Simulation summary

Q: What does ωB97M-V//ωB97X-D3(BJ) give for the gas-phase dissociation SF5Br⁻ → SF4Br + F⁻ (remark: not checked against measurements; a species has a lower, rearranged form)?
A: The fragmentation energy at 0 K is 3.91 eV.

Task: estimate the ωB97M-V//ωB97X-D3(BJ) result for the gas-phase dissociation CoBr2⁺ → CoBr⁺ + Br (remark: not checked against measurements; a ground state's spin is unsure).
Answer: fragmentation energy at 0 K 1.63 eV

Q: What does ωB97M-V//ωB97X-D3(BJ) give for the gas-phase dissociation Ge(vinyl)4⁺ (rearranged) → Ge(vinyl)3 + C2H3⁺ (remark: not checked against measurements)?
A: The fragmentation energy at 0 K is 4.10 eV.

Task: estimate the ωB97M-V//ωB97X-D3(BJ) result for the gas-phase dissociation SiF2(OiPr)⁻ → SiF2⁻ + OiPr (remark: not checked against measurements).
Answer: fragmentation energy at 0 K 4.70 eV

Q: What does ωB97M-V//ωB97X-D3(BJ) give for the gas-phase dissociation 4-NCC6H4NH2⁺ → C7H4N (SMILES N#Cc1cc[c]cc1) + NH2⁺ (parent molecule: 4-aminobenzonitrile) (remark: not checked against measurements)?
A: The fragmentation energy at 0 K is 7.57 eV.

Task: estimate the ωB97M-V//ωB97X-D3(BJ) result for the reaction VS2⁺(g, rearranged) → VS⁺(g) + S(g) (remark: not checked against measurements; unsure, as CCSD(T) disagrees; spin-contaminated).
Answer: fragmentation energy at 0 K 4.10 eV

Q: What does ωB97M-V//ωB97X-D3(BJ) give for the gas-phase dissociation SiEt(OMe)⁻ → Si(OMe)⁻ + C2H5 (remark: not checked against measurements)?
A: The fragmentation energy at 0 K is 2.73 eV.

Q: What does ωB97M-V//ωB97X-D3(BJ) give for the gas-phase dissociation PMe2(NHtBu)⁺ → PMe(NHtBu)⁺ + CH3 (remark: not checked against measurements)?
A: The fragmentation energy at 0 K is 1.84 eV.

Q: What does ωB97M-V//ωB97X-D3(BJ) give for the gas-phase dissociation AlMe2(OtBu)⁻ → AlMe(OtBu)⁻ + CH3 (remark: not checked against measurements; the ion is at best metastable)?
A: The fragmentation energy at 0 K is 2.29 eV.

Task: estimate the ωB97M-V//ωB97X-D3(BJ) result for removal of one neutral fluorine atom from gaseous PtF6⁻ to leave PtF5⁻ (remark: not checked against measurements; far from the other functionals).
Answer: fragmentation energy at 0 K 3.08 eV

Task: estimate the ωB97M-V//ωB97X-D3(BJ) result for the gas-phase dissociation TiCl3(acac)⁺ → TiCl3⁺ + acac (acac: acetylacetonato) (remark: not checked against measurements).
Answer: fragmentation energy at 0 K 3.73 eV

Q: What does ωB97M-V//ωB97X-D3(BJ) give for the gas-phase dissociation SeH(NMe2)⁻ (in loosely held pieces) → Se(NMe2) + H⁻ (remark: not checked against measurements)?
A: The fragmentation energy at 0 K is 2.42 eV.

Task: estimate the ωB97M-V//ωB97X-D3(BJ) result for the gas-phase dissociation AlCl2(OSiMe3)⁺ → AlCl(OSiMe3) + Cl⁺ (remark: not checked against measurements).
Answer: fragmentation energy at 0 K 8.75 eV

Task: estimate the ωB97M-V//ωB97X-D3(BJ) result for the gas-phase dissociation GaH2Et⁻ → GaHEt⁻ + H (remark: not checked against measurements).
Answer: fragmentation energy at 0 K 2.42 eV

Q: What does ωB97M-V//ωB97X-D3(BJ) give for the gas-phase dissociation Zr(NMe2)(OH)⁻ → Zr(NMe2) + OH⁻ (remark: not checked against measurements; a ground state's spin is unsure)?
A: The fragmentation energy at 0 K is 4.20 eV.

Task: estimate the ωB97M-V//ωB97X-D3(BJ) result for the gas-phase dissociation GeCl2(PH3)⁻ (in loosely held pieces) → GeCl(PH3) + Cl⁻ (remark: not checked against measurements).
Answer: fragmentation energy at 0 K 1.60 eV